We ran r2SCAN on Ag2CuAsS4 in No. 39 and found that its cell volume per atom is 21.0 Å3/atom.